Within BEEF-vdW, orthorhombic Sr2ZnCuO4 [Amm2, orthorhombic] is found to have a density of states within about 0.4 eV of the Fermi energy of 0.446 states/eV per atom, a spin polarization around the Fermi energy of -45.20 %, a largest atomic spin magnetic moment of 0.500 μB and a mixing enthalpy with respect to Cmcm SrZnO2 and Cmcm SrCuO2 of 21.86 meV atom⁻¹.
Within r²SCAN, tetragonal Mo8SiGe3 [P422, tetragonal] is found to have a density of states within about 0.4 eV of the Fermi energy of 0.764 states/eV per atom.
Within HSE, tetragonal Ta3NbW2Zn2 [I4mm, tetragonal] is found to have a density of states within about 0.4 eV of the Fermi energy of 0.338 states/eV per atom, a G_Hill of 101.3 GPa, a polycrystalline Young's modulus (Hill) of 260.3 GPa, an ω_max(Γ) of the simulation cell of 230.1 cm-1, a mixing enthalpy with respect to P4/mmm Nb2WZn and P4/mmm Ta2WZn of -0.055 meV atom⁻¹ and a Poisson's ratio νH in the Hill approximation of 0.285.
monoclinic Au3CoNi2O6 [C2/m, monoclinic] was studied in r2SCAN+rVV10 (remark: not the ground state), where its density of states within about 0.4 eV of the Fermi energy equals 0.422 states/eV per atom, its spin polarization around the Fermi energy equals 56.21 % and its largest atomic spin magnetic moment equals 1.235 μB.
tetragonal Gd3InO [P-4m2, tetragonal] was studied in r²SCAN, where its density of states within about 0.4 eV of the Fermi energy equals 0.564 states/eV per atom, its G_Hill equals 45.09 GPa, its polycrystalline Young's modulus (Hill) equals 114.2 GPa, its elastic stiffness coefficient c11 equals 142.3 GPa, its elastic stiffness coefficient c12 equals 46.92 GPa and its elastic stiffness coefficient c13 equals 53.60 GPa.
orthorhombic BaCu2Si2N [Fmmm, orthorhombic] was studied in HSE, where its density of states within about 0.4 eV of the Fermi energy equals 0.251 states/eV per atom and its ω_max(Γ) of the simulation cell equals 968.0 cm-1.
Within vdW-DF-C09, monoclinic Ti2MoTe6 [C2/m, monoclinic] is found to have a density of states within about 0.4 eV of the Fermi energy of 0.649 states/eV per atom.
SrCaRu2P2 [Imma] was studied in r2SCAN+SOC, where its density of states within about 0.4 eV of the Fermi energy equals 0.509 states/eV per atom.